DFT results

crystal; system; functional; remark; result
a-GaZnO (Ga:Zn = 1:2); "Zn atom (bonded to 4 O; 3.78 Å from the defect) at interstitial H (charge -1; as a hydroxyl; nearest metals Ga at 2.4 Å, Ga at 2.5 Å, Zn at 2.8 Å, Ga at 2.8 Å and Zn at 3.3 Å)"; HSE06 on r2SCAN geometries; "such values missed their lab check; a learned potential made the glass; it may ionize in a larger cell; metals trap two of the electrons, and in HSE06 such forms are almost never as stable as charge +1; includes a lasting rearrangement of the glass"; quadrupole coupling C_Q of ⁶⁷Zn 18.2 MHz
amorphous In-Zn oxide (In:Zn = 1:3); Zn atom (bonded to 3 O at 1.88 to 1.92 Å), defect-free, quenched sample 6; r2SCAN; "such values missed their lab check; a learned potential made the glass"; "quadrupole coupling C_Q of ⁶⁷Zn 55.0 MHz; field-gradient asymmetry η 0.25"